First-principles data

HSE run on Sn2Cr3Se8 (C2/m), neutral Se vacancy (next to 2 Cr and 1 Sn), 26-atom cell finished: cell spin magnetic moment = 18.43 μB, largest local magnetic moment (spin contribution) = 3.508 μB
r²SCAN run on La2W3O12 (C2/c), Bi substituting for W (4-fold site), 1 in 6 finished: cell spin magnetic moment = 1 μB, largest local magnetic moment (spin contribution) = 0.227 μB
GGA-PBEsol run on triclinic HgZnC₄N₄S₄ (P1), neutral carbon-on-nitrogen antisite defect (C_N), 28-atom cell (remark: doubtful: it relaxed to a cell whose proportions differ from the given one's by over 8%) finished: cell spin magnetic moment = 1 μB, largest local magnetic moment (spin contribution) = 0.150 μB
r²SCAN run on orthorhombic BaLa₂S₄ (Cmcm), neutral fluorine interstitial (Fᵢ), 28-atom cell finished: cell spin magnetic moment = 0.970 μB, largest local magnetic moment (spin contribution) = 0.138 μB
HSE run on rock-salt PbSe (Fm-3m), neutral Se vacancy, 32-atom cell finished: cell spin magnetic moment = 0.000 μB, largest local magnetic moment (spin contribution) = 0.000 μB
GGA-PBEsol run on monoclinic Bi₂InS₄I (C2/m), antimony incorporated on the sulfur sublattice (Sb_S) (next to 1 Bi and 2 In), 1 in 24 (remark: doubtful: the moment doesn't fit the electron count, so bands are partly filled on this k-mesh) finished: cell spin magnetic moment = 0.500 μB, largest local magnetic moment (spin contribution) = 0.092 μB
SCAN+rVV10 run on tetragonal CrGa₃ (P4₂/mnm), neutral gallium vacancy defect (v_Ga) (2-fold site), 32-atom cell (remark: doubtful) finished: cell spin magnetic moment = 3 μB, largest local magnetic moment (spin contribution) = 1.855 μB
revPBE0 run on Rb2NaHoF6 (Fm-3m), K substituting for Rb, 1 in 6 finished: cell spin magnetic moment = 12 μB, largest local magnetic moment (spin contribution) = 3.941 μB